PBE0-D3(BJ)//ωB97X-D3(BJ) predicts that the gas-phase dissociative electron attachment e⁻ + VCl3(OEt) → VCl2(OEt) + Cl⁻ (remark: not checked against measurements) has a 0 K thermochemical threshold energy of -0.40 eV.
ωB97M-V//ωB97X-D3(BJ) gives the gas-phase ion-pair formation e⁻ + AlMe3(NMe3) → AlMe2(NMe3)⁺ + CH3⁻ + e⁻ (remark: not checked against measurements) a 0 K thermochemical threshold energy of 8.27 eV.
r²SCAN-D4//ωB97X-D3(BJ) gives F⁺ fragment ion production via e⁻ + CF3OCHF2 → CHF2OCF2 + F⁺ + 2e⁻ in the gas phase (parent molecule: difluoromethyl trifluoromethyl ether) a 0 K thermochemical threshold energy of 22.81 eV.
r²SCAN-D4//ωB97X-D3(BJ) predicts that the gas-phase dissociative ionization e⁻ + IrMe(CO)3 → IrMe(CO)2 + CO⁺ + 2 e⁻ (remark: not checked against measurements) has a 0 K thermochemical threshold energy of 15.84 eV.